r2SCAN meta-GGA run on additional S atom in a-Ti37Al27C36, average over structural models, each at its lowest-energy site (remark: a most stable site has a host atom moved to another place, and a lower one may have been missed; a learned potential made the glass) finished: shortest S–host distance = 2.34 Å, number of nearest neighbours of S = 6.3